Simulation summary

Compound  Space group  Theory  Result
monoclinic CaNi3P2  C2/m  r2SCAN meta-GGA  per-atom electron population of the occupied Ni(3d) states 8.9; DOS-weighted average of E − E_F over occupied Ni 3d states -2.34 eV; per-atom electron population of the occupied P(3p) states 4.0; DOS-weighted average of E − E_F over occupied P 3p states -4.88 eV
tetragonal ScTiCu4ZnAl  P4/mmm  r2SCAN meta-GGA  electric field gradient (EFG) V_zz at zinc nuclei 1.38 ×10²¹ V/m²; EFG asymmetry parameter η at the Zn site 0.00; abs(C_Q) for Zn 4.06 MHz; highest Zn NQR frequency 1.22 MHz; electric field gradient (EFG) V_zz at aluminum nuclei -0.39 ×10²¹ V/m²; EFG asymmetry parameter η at the Al site 0.00